Calculations on In2AlGaSe6 (P1) with HSEsol yield a computed energy gap of 1.9 eV. Calculations on B4CO4 (I-4, tetragonal) (at 10 GPa) with HSE yield a computed energy gap of 7.1 eV. With HSE, we obtain for ordered Y2Hf0.5Zr0.5N3 (C2/m, monoclinic) (biaxial ε∥ = -3.6%, (001) plane) a computed energy gap of 0.0 eV. With HSE, we obtain for Ga3Al4P7 (I-4m2) a computed energy gap of 2.3 eV. Calculations on SrCaHgF6 (Imm2, orthorhombic) with DD-PBE0 yield a computed energy gap of 7.5 eV. Calculations on Mo2NiGa (F-43m) with HSE yield a computed energy gap of 0.0 eV. Calculations on ordered InGaS2.5Se0.5 (C2, monoclinic) (uniaxial strain ε = -1.5% along [100]) with r²SCAN yield a computed energy gap of 0.6 eV. Calculations on Ag9Li (P4/mmm, tetragonal) with HSE (remark: doubtful: it relaxed to a cell whose proportions differ from the given one's by over 8%) yield a computed energy gap of 0.0 eV.